DFT results

Formula & Symmetry & Theory & Elastic-constant Debye temperature T$_D$ [K] \\
\hline
rhombohedral Li$_6$SbBi & R$\bar{3}$m & DFT (PBE) & 299.3 \\